r2SCAN ΔSCF on r2SCAN+rVV10 geometries run on surface-hydroxylated m-HfO2(001) (7.6 OH_br/nm²), surface Hf atom (bonded to 6 O, and to O of the adsorbate; 1.1 Å below the adsorbate-free surface's top heavy atom) beside intact adsorbed acetylacetone (enol), coverage 0.95 × 10¹⁴ cm⁻² (remark: its lab check passed, but had no case like this; at best metastable, as a reacted form is lower; less sure for a transition metal in a compound) finished: EB(Hf 4f7/2) − EB(substrate Hf 4f7/2) = 0.02 eV, Hf 4f7/2 initial-state shift vs. the substrate line = -0.13 eV, Hf 4f7/2 final-state shift vs. the substrate line = 0.15 eV